Formula	Space group	Case	Method	Remark	E_f [eV]
Ga7P3AsSb3	P1	neutral P vacancy (site 1 of 3), 42-atom cell, from the pure elements	vdW-DF2	doubtful: it includes the strain energy of another functional's geometry	2.10
Cd4Se3Te	P3m1	neutral Cd interstitial, 48-atom cell, from the pure elements	DFT-PBEsol	-	1.41
trigonal Ba1 O8 P2 Sc1	P3̄m1	neutral interstitial H (Hᵢ), 36-atom supercell, referenced to the pure elements	DFT-HSE06	doubtful: it includes the strain energy of another functional's geometry	-3.60
monoclinic As4 Ca3 Pd2	C2/m	neutral vacant As site (Va_As) (next to 2 As and 1 Pd), 36-atom supercell, referenced to the pure elements	DFT-r2SCAN	-	0.99